otherwise H-covered Ge(110), reaction AsH2* + H* → AsH* + H2(g) (elimination from an adsorbed fragment; the group's H leaves with the other site's H) at two bonded surface atoms (Ge-AsH2 and Ge-H), 1.36 nm² cell by transition-state theory on HSE06-D3(BJ)//r2SCAN+rVV10 (remark: not checked against measurements) -> log10 k (k in s⁻¹) at 300 °C -1.8, log10 k (k in s⁻¹) at 400 °C 0.6, log10 k (k in s⁻¹) at 500 °C 2.3
α-cristobalite SiO<sub>2</sub>(101) with single silanols (one OH per surface Si) at 4.9 per nm², reaction O-SbI2* + H2O → O-SbI(OH)* + HI (co-reactant's ligand exchange; following O-H* + SbI3 → O-SbI2* + HI; the grafted Sb is bonded to one O of the surface), surface supercell of 1.63 nm² by transition-state theory on r2SCAN+rVV10 (remark: this method missed its lab check on barriers; a lower path may exist; the products lie above the transition state) -> base-10 logarithm of the rate constant (s⁻¹) at 300 °C, with the adsorbed state as the initial state 3.6, base-10 logarithm of the rate constant (s⁻¹) at 400 °C, with the adsorbed state as the initial state 4.8
monoclinic HfO<sub>2</sub>(001) hydroxylated to 7.6 bridging OH/nm², reaction O-H* + TiCl4 → O-TiCl3* + HCl (first ligand exchange), simulation cell of area 1.06 nm² by transition-state theory on HSE06-D3(BJ)//r2SCAN+rVV10 (remark: r2SCAN+rVV10 missed its lab check on barriers; a lower path may exist) -> log_10 k(100 °C) for barrier crossing by the adsorbed reactant (k in s⁻¹) -7.8, log_10 k(200 °C) for barrier crossing by the adsorbed reactant (k in s⁻¹) -3.3, log_10 k(300 °C) for barrier crossing by the adsorbed reactant (k in s⁻¹) -0.4, log_10 k(400 °C) for barrier crossing by the adsorbed reactant (k in s⁻¹) 1.6
OH-covered bixbyite Y<sub>2</sub>O<sub>3</sub>(111), bridging OH site density 3.1 per nm², reaction O-Y(MeCp)2* + H2O → O-Y(MeCp)(OH)* + MeCpH (co-reactant's ligand exchange; following O-H* + Y(MeCp)3 → O-Y(MeCp)2* + MeCpH; the grafted Y is bonded to one O and one OH of the surface), surface supercell of 1.94 nm² by transition-state theory on RPBE//r2SCAN+rVV10 (remark: r2SCAN+rVV10 missed its lab check on barriers; the barrier may be largely the molecule's release from another site) -> base-10 logarithm of the rate constant (s⁻¹) at 400 °C, with the adsorbed state as the initial state 7.8
unpassivated Ta(110) surface, reaction MoCl4* → MoCl3* + Cl* (further dissociation; following MoCl5 → MoCl4* + Cl*; the grafted Mo is bonded to four Ta of the surface), surface supercell of 1.23 nm² by transition-state theory on RPBE//r2SCAN+rVV10 (remark: not checked against measurements; a lower path may exist; the starting surface has a lower form) -> log10 k (k in s⁻¹) at 100 °C 11.6, log10 k (k in s⁻¹) at 200 °C 11.9, log10 k (k in s⁻¹) at 300 °C 12.1, log10 k (k in s⁻¹) at 400 °C 12.2
otherwise clean Si(001)-2×1, reaction CH2* → CH* + H* (decomposition of an adsorbed fragment; the group's H moves to a surface Si atom that is two bonds from its site) bridging the two atoms of one dimer (Si and Si), 2.36 nm² cell by transition-state theory on rev-vdW-DF2//r2SCAN+rVV10 (remark: r2SCAN+rVV10 missed its lab check on barriers) -> log10 k (k in s⁻¹) at 400 °C -1.1, log10 k (k in s⁻¹) at 600 °C 2.2, log10 k (k in s⁻¹) at 800 °C 4.3, log10 k (k in s⁻¹) at 1000 °C 5.7
Si0.5Ge0.5(100), with OH on each dimer's Si and H on its Ge, on alternate sides of the row, etch step (*Ge)2(*GeH)Si(OH) + HF(g) + HF(g) → (*Ge)(*GeH)SiF(OH) + *GeH + HF(g) (HF breaking the Si-Ge back bond, with a second HF as the proton's relay), at the Si that starts bonded to O at 1.66, Ge at 2.39, Ge at 2.39 and Ge at 2.46 Å, whose 2.39 Å bond breaks, 1.22 nm² cell by transition-state theory on rev-vdW-DF2//r2SCAN+rVV10 (remark: r2SCAN+rVV10 missed its lab check on barriers; one random arrangement of the alloy) -> log10 of the forward rate constant (s⁻¹) at 25 °C, starting from the adsorbed reactant -7.9, log10 of the forward rate constant (s⁻¹) at 250 °C, starting from the adsorbed reactant 0.9, log10 of the forward rate constant (s⁻¹) at 600 °C, starting from the adsorbed reactant 5.6
clean InN(10-10) surface, reaction AlCl3(g) → AlCl2* + Cl* (dissociative adsorption; AlCl2 goes to the N atom and Cl to the In atom) at two top atoms that face each other across a trough (bare In and bare N), surface supercell of 1.61 nm² by transition-state theory on r2SCAN+rVV10 (remark: this method missed its lab check on barriers) -> base-10 logarithm of the rate constant (s⁻¹) at 400 °C, with the adsorbed state as the initial state 9.2, base-10 logarithm of the rate constant (s⁻¹) at 550 °C, with the adsorbed state as the initial state 9.7, base-10 logarithm of the rate constant (s⁻¹) at 700 °C, with the adsorbed state as the initial state 10.1
hydroxylated hexagonal La<sub>2</sub>O<sub>3</sub>(0001) surface with 10.0 OH/nm², reaction OH* + H2O2 → OOH* + H2O (surface group's replacement), surface supercell of 1.20 nm² by transition-state theory on HSE06-D3(BJ)//r2SCAN+rVV10 (remark: not checked against measurements; a higher saddle may lie on the way; the barrier may be largely the molecule's release from another site; the product isn't quite the equation's; the products lie above the transition state) -> base-10 logarithm of the rate constant (s⁻¹) at 100 °C, with the adsorbed state as the initial state 6.8, base-10 logarithm of the rate constant (s⁻¹) at 200 °C, with the adsorbed state as the initial state 8.1, base-10 logarithm of the rate constant (s⁻¹) at 300 °C, with the adsorbed state as the initial state 9.0, base-10 logarithm of the rate constant (s⁻¹) at 400 °C, with the adsorbed state as the initial state 9.6
(0001) surface of β-Si<sub>3</sub>N<sub>4</sub> covered with NH<sub>2</sub> (6.0 nm⁻²) and NH (6.0 nm⁻²), reaction N-H* + [Cu(iPr-amd)]2 → N-Cu2(iPr-amd)* + HiPr-amd (first ligand exchange; iPr-amd = N,N'-diisopropylacetamidinato), simulation cell of area 1.50 nm² by transition-state theory on HSE06-D3(BJ)//r2SCAN+rVV10 (remark: r2SCAN+rVV10 missed its lab check on barriers; crowded by its periodic images; the products lie above the transition state) -> log_10 k(100 °C) for barrier crossing by the adsorbed reactant (k in s⁻¹) 2.6, log_10 k(200 °C) for barrier crossing by the adsorbed reactant (k in s⁻¹) 4.8, log_10 k(300 °C) for barrier crossing by the adsorbed reactant (k in s⁻¹) 6.2, log_10 k(400 °C) for barrier crossing by the adsorbed reactant (k in s⁻¹) 7.1
clean Ge(001) 2×1, reaction PH3(g) → PH2* + H* (dissociative adsorption; PH2 goes to the B atom and H to the Ge atom) at the two atoms of one dimer (bare Ge and bare B), surface supercell of 2.56 nm² by transition-state theory on HSE06-D3(BJ)//r2SCAN+rVV10 (remark: r2SCAN+rVV10 missed its lab check on barriers) -> base-10 logarithm of the rate constant (s⁻¹) at 300 °C, with the adsorbed state as the initial state 5.2, base-10 logarithm of the rate constant (s⁻¹) at 400 °C, with the adsorbed state as the initial state 6.3, base-10 logarithm of the rate constant (s⁻¹) at 500 °C, with the adsorbed state as the initial state 7.2
bare InP(110), etch step (*P)2(*PBr)InBr → the surface without it + InBr(g) (InBr leaving; once the site has reacted with 1 Br2), 1.47 nm² cell by transition-state theory on r2SCAN+rVV10 (remark: not checked against measurements; a lower path may exist; a spin crossing wasn't calculated; the products lie above the transition state) -> log10 k for crossing the barrier at 25 °C (k in s⁻¹) -28.4, log10 k for crossing the barrier at 250 °C (k in s⁻¹) -10.1, log10 k for crossing the barrier at 600 °C (k in s⁻¹) -0.4
AlN(10-10) with NH<sub>2</sub> and H coadsorbed on all surface Al and N sites, respectively (one per site), reaction N-H* + N-Ti(NH2)3* → (N)2Ti(NH2)2* + NH3 (condensation; following N-H* + TiCl4 → N-TiCl3* + HCl and then N-TiCl3* + NH3 → N-TiCl2(NH2)* + HCl and then N-TiCl2(NH2)* + NH3 → N-TiCl(NH2)2* + HCl and then N-TiCl(NH2)2* + NH3 → N-Ti(NH2)3* + HCl; the grafted Ti is bonded to one NH and one NH2 of the surface), simulation cell of area 0.93 nm² by transition-state theory on HSE06-D3(BJ)//r2SCAN+rVV10 (remark: not checked against measurements; the products lie above the transition state) -> log₁₀ k at 100 °C (barrier crossing, k in s⁻¹) 7.6, log₁₀ k at 200 °C (barrier crossing, k in s⁻¹) 8.5, log₁₀ k at 300 °C (barrier crossing, k in s⁻¹) 9.0, log₁₀ k at 400 °C (barrier crossing, k in s⁻¹) 9.4
hydroxylated wurtzite ZnO(0001) (5.6 bridging OH nm⁻²), reaction OH* + N2H4 → NHNH2* + H2O (surface group's replacement), surface supercell of 1.08 nm² by transition-state theory on HSE06-D3(BJ)//r2SCAN+rVV10 (remark: not checked against measurements; a more strongly bound state lies off this path; the polar slab has an unscreened field; the product isn't quite the equation's; the products lie above the transition state) -> base-10 logarithm of the rate constant (s⁻¹) at 100 °C, with the adsorbed state as the initial state 11.4, base-10 logarithm of the rate constant (s⁻¹) at 200 °C, with the adsorbed state as the initial state 11.6, base-10 logarithm of the rate constant (s⁻¹) at 300 °C, with the adsorbed state as the initial state 11.7, base-10 logarithm of the rate constant (s⁻¹) at 400 °C, with the adsorbed state as the initial state 11.8
Ru(10-10) at a terrace loading of 9.8 O/nm², etch step *RuO + *O → RuO2(g) (the Ru is an adatom, and takes O from the terrace), cell area 0.92 nm² by transition-state theory on rev-vdW-DF2//r2SCAN+rVV10 (remark: not checked against measurements; another form of the site takes a further ligand with no barrier; its electronic state is in doubt; r2SCAN+rVV10's magnetism here may be an artefact; the products lie above the transition state) -> log10 k for crossing the barrier at 25 °C (k in s⁻¹) 10.7, log10 k for crossing the barrier at 250 °C (k in s⁻¹) 11.7, log10 k for crossing the barrier at 600 °C (k in s⁻¹) 12.2
unpassivated Pt(111) surface, reaction Et* → CH2=CH2* + H* (ligand's decomposition on a metal; following C2H6 → Et* + H), surface supercell of 1.07 nm² by transition-state theory on rev-vdW-DF2//r2SCAN+rVV10 (remark: its electronic state is in doubt) -> log10 k (k in s⁻¹) at 100 °C 4.9, log10 k (k in s⁻¹) at 200 °C 6.5, log10 k (k in s⁻¹) at 300 °C 7.6, log10 k (k in s⁻¹) at 400 °C 8.3
hydroxylated α-Al<sub>2</sub>O<sub>3</sub>(0001) surface bearing 15.3 bridging OH per nm², reaction O-H* + SiHMe3 → O-SiMe3* + H2 (first ligand exchange), simulation cell of area 1.37 nm² by transition-state theory on r2SCAN+rVV10 (remark: this method missed its lab check on barriers) -> log_10 k(100 °C) for barrier crossing by the adsorbed reactant (k in s⁻¹) -8.3, log_10 k(200 °C) for barrier crossing by the adsorbed reactant (k in s⁻¹) -3.8, log_10 k(300 °C) for barrier crossing by the adsorbed reactant (k in s⁻¹) -0.9, log_10 k(400 °C) for barrier crossing by the adsorbed reactant (k in s⁻¹) 1.2
unpassivated Cu(110) surface, reaction Ti(NMe2)4 → Ti(NMe2)3* + NMe2* (dissociative adsorption), surface supercell of 1.08 nm² by transition-state theory on rev-vdW-DF2//r2SCAN+rVV10 (remark: r2SCAN+rVV10 missed its lab check on barriers; a structure isn't fully relaxed; crowded by its periodic images) -> base-10 logarithm of the rate constant (s⁻¹) at 100 °C, with the adsorbed state as the initial state 3.0, base-10 logarithm of the rate constant (s⁻¹) at 200 °C, with the adsorbed state as the initial state 5.1, base-10 logarithm of the rate constant (s⁻¹) at 300 °C, with the adsorbed state as the initial state 6.4, base-10 logarithm of the rate constant (s⁻¹) at 400 °C, with the adsorbed state as the initial state 7.4
unpassivated Re(0001) surface, reaction N2H4 → NH2* + NH2* (dissociative adsorption), surface supercell of 1.05 nm² by transition-state theory on rev-vdW-DF2//r2SCAN+rVV10 (remark: r2SCAN+rVV10 missed its lab check on barriers) -> base-10 logarithm of the rate constant (s⁻¹) at 100 °C, with the adsorbed state as the initial state 10.0, base-10 logarithm of the rate constant (s⁻¹) at 200 °C, with the adsorbed state as the initial state 10.6, base-10 logarithm of the rate constant (s⁻¹) at 300 °C, with the adsorbed state as the initial state 11.1, base-10 logarithm of the rate constant (s⁻¹) at 400 °C, with the adsorbed state as the initial state 11.4
otherwise adsorbate-free GaP(110), reaction AsH2* → AsH* + H* (decomposition of an adsorbed fragment; the group's H moves to a surface P atom that is three or more bonds from its site, and its As atom bonds to a surface P atom that is three or more bonds from its site) at two bonded surface atoms (Ga-AsH2 and P-H), simulation cell of area 1.25 nm² by transition-state theory on rev-vdW-DF2//r2SCAN+rVV10 (remark: r2SCAN+rVV10 missed its lab check on barriers; the saddle may be that of another motion) -> log₁₀ k at 400 °C (barrier crossing, k in s⁻¹) 3.0, log₁₀ k at 550 °C (barrier crossing, k in s⁻¹) 4.8, log₁₀ k at 700 °C (barrier crossing, k in s⁻¹) 6.0
bare bixbyite In2O3(111), etch step *OH + *OH → *O + H2O(g) (H2O forming from OH and a neighbouring OH; once the site has reacted with 2 HCl), 1.78 nm² cell by transition-state theory on rev-vdW-DF2//r2SCAN+rVV10 (remark: not checked against measurements; the initial surface may have a lower form; the products lie above the transition state) -> log₁₀ k at 25 °C (barrier crossing, k in s⁻¹) -8.9, log₁₀ k at 250 °C (barrier crossing, k in s⁻¹) 0.5, log₁₀ k at 600 °C (barrier crossing, k in s⁻¹) 5.5